[r2SCAN] Ge7Si [P-4m2], -0.8% (001) biaxial strain: calculated lowest direct bandgap = 0.797 eV
[HSE06] FrKNaSb [P-3m1]: calculated lowest direct bandgap = 0.693 eV, Voigt–Reuss–Hill shear modulus = 6.23 GPa, Hill Young's modulus EH = 14.96 GPa, single-crystal elastic constant C11 = 27.12 GPa, single-crystal elastic constant C12 = 7.74 GPa, single-crystal elastic constant C13 = 5.61 GPa
[HSE06] Ba3GeS4 [P4/mmm]: calculated lowest direct bandgap = 1.957 eV
[evGW0@PBEsol] CaSrSe4 [P4/nbm], constrained to the SrCaTe4 lattice: calculated lowest direct bandgap = 2.857 eV, median optical transition energy = 6.511 eV
[HSE06+D3] Xe [Im-3m], under 0.5 GPa pressure: calculated lowest direct bandgap = 7.401 eV, median optical transition energy = 11.30 eV [lab value: Xe (solid, Fm-3m) at ambient pressure: band gap = 9.27 eV]
[GW (G0W0 from PBEsol)] TiSiC2 [P63mc]: calculated lowest direct bandgap = 1.750 eV
[HSE06] Ge3Sn2S3Te2 [Cm]: calculated lowest direct bandgap = 0.444 eV
[DD-RSH-CAM] AlGaPAs [Pmm2], +2.25% (100) biaxial strain: calculated lowest direct bandgap = 1.993 eV
[vdW-DF-cx] La2Zr2O7 [Fd-3m], at 6 GPa: calculated lowest direct bandgap = 3.885 eV
[PBEsol] orthorhombic BeSiN2 [Pna21], -1.5% biaxial strain in the (001) plane: calculated lowest direct bandgap = 4.973 eV
[HSE06] Ag2LiRbTe2 [P-3m1]: calculated lowest direct bandgap = 1.424 eV
[r2SCAN] GaInPSb [P222_1], +1% (001) biaxial strain (remark: doubtful: the gap is so narrow that the bands may be crossed or inverted): calculated lowest direct bandgap = 0.018 eV
[HSE03] Ge2In2S5 [P-3m1]: calculated lowest direct bandgap = 1.079 eV
[DD-r²SCANH] CdGeCl6 [R-3]: calculated lowest direct bandgap = 3.848 eV
[PBEsol] InPbCsBr5Cl [P1]: calculated lowest direct bandgap = 2.815 eV
[QSGW] TiHfYKO6 [F-43m], under 2 GPa pressure: calculated lowest direct bandgap = 4.904 eV